MoW₂NbS₈ (Imm2, no. 44), neutral Mo(W) defect, 24-atom host supercell / TM / N(E) within ~0.4 eV of EF 0.288 states/eV per atom
Fe₂MnB(110) surface (I4̄, no. 82), slab thickness = 11.8 Å / DFT-PBEsol (remark: doubtful) / vacuum work function 4.56 eV
Sc₃CP (Cmcm, no. 63), N(C) defect, 1 out of 6 / DFT-r2SCAN (remark: doubtful: the average over energy may be far from the value at the Fermi level itself, and can even change the other way) / N(E) within ~0.4 eV of EF 0.675 states/eV per atom
Ni₅CoFe₅Mn (P4mm, no. 99), Cu(Ni) defect (site 2 of 5), x_Cu = 5% / DFT-r2SCAN (remark: doubtful: it relaxed to a cell whose proportions differ from the given one's by over 8%) / N(E) within ~0.4 eV of EF 0.671 states/eV per atom / spin polarization near the Fermi level -55.17 % / total magnetization of the cell 93.14 μ_B / maximum local spin moment 3.521 μ_B
AlCr₂C(112̄0) surface (R3̄m, no. 166), slab thickness = 7.0 Å / DFT-PBEsol / total magnetic moment per atom 0.71 μB per atom
Sn₂Si₅ (P1, no. 1), P(Si) defect (site 7 of 10), 1 out of 20 / DFT-r2SCAN / energy of substitution 0.42 eV
W₂Ir₂PO₉ (Pm, no. 6), middle pair / DFT-HSE06 / N(E) within ~0.4 eV of EF 0.206 states/eV per atom
InCa₆O₈ (Fm3̄m, no. 225), neutral In(Ca) defect, 30-atom host supercell / AM05 / N(E) within ~0.4 eV of EF 0.488 states/eV per atom